DFT results

PBE+D3(BJ) run on TaW3Se8 (Pmm2) finished: longest distance from Se to its first shell of neighbours = 2.578 Å
DFT (PBEsol) run on orthorhombic ZnIn₂Se₄ (Aem2), +1.2% (001) biaxial strain finished: longest distance from Se to its first shell of neighbours = 2.654 Å, strain normal to the (001) plane = -1.250 %
r²SCAN+D3(BJ) run on monoclinic SbGaSe₂Te (C2/m), +1% (100) biaxial strain finished: longest distance from Se to its first shell of neighbours = 2.807 Å, strain normal to the (100) plane = -1.096 %
DFT (PBE) run on MgMnSe2 (Cm), +1% biaxial strain in the (001) plane finished: longest distance from Se to its first shell of neighbours = 2.615 Å, strain normal to the (001) plane = -1.206 %
DFT (PBEsol) run on monoclinic In₆Se₇ (P2₁/m), -1.5% (100) biaxial strain finished: longest distance from Se to its first shell of neighbours = 3.069 Å, strain normal to the (100) plane = 1.303 %
PBE+D3(BJ) run on monoclinic Nb₂Re₂Se₇Te (Pm), -3% (001) biaxial strain finished: longest distance from Se to its first shell of neighbours = 2.585 Å, strain normal to the (001) plane = 1.502 %
DFT (PBE) run on monoclinic Cd₃ZnS₂Se₂ (Pm), -0.75% uniaxial deformation along [010] finished: longest distance from Se to its first shell of neighbours = 2.670 Å, mean transverse strain = 0.242 %
PBE+D3(BJ) run on orthorhombic Sb₂Se₃ (Pnma), -1.5% uniaxial deformation along [001] finished: longest distance from Se to its first shell of neighbours = 2.787 Å, mean transverse strain = 0.480 %
DFT (PBEsol) run on orthorhombic MgCdSSe (Pmm2), -1% (001) biaxial strain finished: longest distance from Se to its first shell of neighbours = 2.611 Å, strain normal to the (001) plane = 1.478 %
DFT (PBEsol) run on Pd3Nb2Se8 (Pbam) finished: longest distance from Se to its first shell of neighbours = 2.606 Å
DFT (r2SCAN) run on monoclinic CdZn₂SeTe₂ (Cm), +1.2% (010) biaxial strain finished: longest distance from Se to its first shell of neighbours = 2.682 Å, strain normal to the (010) plane = -0.896 %
DFT (PBEsol) run on monoclinic Ga₆Se₇ (P2₁/m), +0.5% (001) biaxial strain finished: longest distance from Se to its first shell of neighbours = 2.773 Å, strain normal to the (001) plane = -0.507 %
DFT (PBE) run on monoclinic Ti₃Se₂O₄ (C2), -1.5% (001) biaxial strain finished: longest distance from Se to its first shell of neighbours = 2.418 Å, strain normal to the (001) plane = 1.486 %
DFT (r2SCAN) run on Cd4S3Se (C2/m), -0.5% biaxial strain in the (001) plane finished: longest distance from Se to its first shell of neighbours = 2.808 Å, strain normal to the (001) plane = 0.419 %
DFT (PBEsol) run on Mg7PbSe6Te2 (Amm2) finished: longest distance from Se to its first shell of neighbours = 2.604 Å
DFT-LDA run on orthorhombic CuGaSeTe (I2₁2₁2₁), +3% (001) biaxial strain finished: longest distance from Se to its first shell of neighbours = 2.469 Å, strain normal to the (001) plane = -3.602 %